With r²SCAN shifted to the HSE06 gap + spin-orbit coupling, we obtain for Ba2Pb(AsO4)2 (space group R-3m) a direct optical absorption onset E_onset at 1 μm⁻¹ of 5.11 eV, a computed absorption onset relative to the band gap of 0.22 eV, a direct optical absorption onset E_onset at 10 μm⁻¹ of 5.11 eV, a direct optical absorption coefficient α at λ = 589 nm of 0.00 per μm and an ideal solar cell efficiency for a 0.5 μm thick absorber with direct absorption only of 0.0 %.
Calculations on triclinic C8H7N3O3S (space group P-1, no. 2) with r²SCAN+rVV10 shifted to the HSE06 gap yield a direct optical absorption onset E_onset at 1 μm⁻¹ of 3.43 eV, a computed absorption onset relative to the band gap of 0.43 eV, a direct optical absorption onset E_onset at 10 μm⁻¹ of 3.44 eV, a direct optical absorption coefficient α at λ = 589 nm of 0.00 per μm and an ideal solar cell efficiency for a 0.5 μm thick absorber with direct absorption only of 1.3 %.